crystal & theory & remark & result \\
\hline
PbS (110) [Fm$\bar{3}$m]/Lu$_{2}$O$_{3}$ (110) [Ia$\bar{3}$] junction & r2SCAN+rVV10 & - & work of separation W$_{sep}$ 0.82 J/m^2; minimum atom–atom distance between film and substrate 2.27 Å; interface dipole 0.96 eV \\
InS (100) [Pnnm]/Si$_{3}$Ge (112) [P$\bar{4}$m2] [diamond structure (110)] junction & r2SCAN+rVV10 & - & work of separation W$_{sep}$ 1.13 J/m^2; minimum atom–atom distance between film and substrate 2.16 Å; interface dipole 0.52 eV \\
Co (0001) on a Si$_{2}$N$_{2}$O (010) substrate & r2SCAN+rVV10 & this method failed its lab check & work of separation W$_{sep}$ 2.35 J/m^2; W$_{adh}$ (upper limit 2 × metal surface energy) 2.35 J/m^2; contact angle θ 94 degrees \\
Sr$_{3}$SnO (110) [Pm$\bar{3}$m]/TmMg (110) [Pm$\bar{3}$m] junction & r2SCAN+rVV10 & - & work of separation W$_{sep}$ 0.89 J/m^2; minimum atom–atom distance between film and substrate 3.24 Å; work function difference (film minus the substrate) -1.90 eV \\